DFT results

the MoH(a) → Mo(a) + H(a) dissociation step on the Mo(110) facet was studied in harmonic transition-state theory on optB88-vdW//rev-vdW-DF2 (remark: the same calculation in rev-vdW-DF2 missed its lab check on barriers), where its lg(k_fwd/s⁻¹) at 200 °C equals 12.0, its lg(k_fwd/s⁻¹) at 300 °C equals 12.2, its lg(k_fwd/s⁻¹) at 400 °C equals 12.4 and its lg(k_rev/s⁻¹) at 300 °C, site-normalised, unit coverages equals 10.7.